First-principles data

Calculations on Na4Ag3Cl7 [R-3m, No. 166] with r2SCAN+rVV10 yield a ρ of 3.71 g cm⁻³, an E_hull (compound itself excluded from the hull) of 4 meV/atom and a cohesive energy E_c of 3.17 eV/atom.

Calculations on MnRhSb [F-43m, No. 216] with r2SCAN+rVV10 yield a ρ of 8.28 g cm⁻³, an E_hull (compound itself excluded from the hull) of 35 meV/atom, a cohesive energy E_c of 4.48 eV/atom and a Fermi-level density of states of 0.57 per eV per atom.

With r2SCAN+rVV10, we obtain for potassium tetraperoxoniobate (K3Nb(O2)4) [I-42m, No. 121] a ρ of 3.21 g cm⁻³, an E_hull (compound itself excluded from the hull) of 98 meV/atom and a cohesive energy E_c of 4.28 eV/atom.

With r²SCAN, we obtain for VNi4As2 [P42/mnm] a ρ of 8.12 g cm⁻³, an E_hull (compound itself excluded from the hull) of 64 meV/atom, a cohesive energy E_c of 4.41 eV/atom and a Fermi-level density of states of 0.63 per eV per atom.